Simulation summary

Pb₂VO(SeO₃)₃ (P2₁/c) by r2SCAN+U → magnetic moment per atom 0.06 μ_B/atom
YCo₄Si (P-6m2) by r2SCAN → DOS at E_F 0.58 per eV per atom